DFT results

ordered GaP0.4As0.6 [I-4m2, No. 119] / DFT (PBEsol) / elastic Debye temperature: 368.6 K